According to rev-vdW-DF2, an ordered monolayer of the thiol C18H38S (R-SH → RS* + H*, R = octadecyl, H* on a surface anion) on unmodified AlN (10-10) surface (2.59 molecules/nm², 2 per cell) (remark: not checked against measurements) has a reaction energy per molecule relative to the uncoated surface and gas-phase molecules (negative = favorable) of -4.45 eV and an area-normalised energy of reaction between the uncoated substrate and the vapour (negative when exothermic) of -11.5 eV/nm².

At the LAK on r2SCAN geometries level, an O atom (bonded to 2 In, 1 Ga and 1 Zn; 3.61 Å from the defect) at interstitial H (charge -1; as a hydroxyl; nearest metals Ga at 2.4 Å, In at 2.5 Å, Ga at 2.8 Å, Ga at 2.9 Å and In at 3.0 Å) in amorphous In-Ga-Zn oxide (In:Ga:Zn = 1:2:1) (remark: such values missed their lab check; a learned potential made the glass; it may ionize in a larger cell; metals trap two of the electrons, and in HSE06 such forms are almost never as stable as charge +1; includes a lasting rearrangement of the glass) shows a ¹⁷O quadrupole coupling C_Q (eQV_zz/h) of -3.01 MHz.